Simulation summary

* monoclinic gallia, complex of a substitutional Li impurity at the Ga site and a substitutional Cl impurity at the O site, charge 0, spin 1/2, on the Ga site with 4 O at a mean 1.84 Å and the O site with 3 Ga at a mean 1.91 Å, about C1 symmetry, nucleus: Cl with 1 Li at 2.27 Å and 2 Ga at 2.33 to 2.35 Å, part of the defect, 3.01 Å from the atom with the most spin: PBEsol on HSE06 geometries C_Q(³⁵Cl) 16.2 MHz, net spin within the atom's Voronoi cell 0.022 electrons
* alpha-aluminium oxide, complex of a substitutional Hf impurity at the Al site and a substitutional Cl impurity at the O site, charge +1, spin 1/2, about C1 symmetry, nucleus: Cl with 3 Al at 2.13 to 2.27 Å and 1 Hf at 2.37 Å, part of the defect, 2.37 Å from the atom with the most spin: DD-PBE0 on HSE06 geometries C_Q(³⁵Cl) 14.4 MHz, net spin within the atom's Voronoi cell 0.059 electrons